Simulation summary

r2SCAN gives monoclinic CaMgLa₄Se₆ (P2/m, monoclinic) an average nearest-neighbor distance around Se (CN = 6) of 3.000 angstrom.
r2SCAN predicts that monoclinic Sn₆Se₅ (C2/m, monoclinic) has an average nearest-neighbor distance around Se (CN = 6) of 3.010 angstrom.
r2SCAN gives orthorhombic Y₈P₄TeSe₃ (Imm2, orthorhombic) an average nearest-neighbor distance around Se (CN = 6) of 3.005 angstrom.
PBEsol gives Pb3Sn2S3TeSe (Cm) an average nearest-neighbor distance around Se (CN = 6) of 3.033 angstrom and an average nearest-neighbor distance around Te (CN = 6) of 3.122 angstrom.
HSE06 gives monoclinic Pb₆SSe₅ (C2/m, monoclinic) an average nearest-neighbor distance around Se (CN = 6) of 3.078 angstrom.
r²SCAN+rVV10 predicts that monoclinic Pb₆SeS₂Br₆ (C2/m, monoclinic) has an average nearest-neighbor distance around Se (CN = 6) of 3.066 angstrom and an average nearest-neighbor distance around S (CN = 6) of 3.007 angstrom.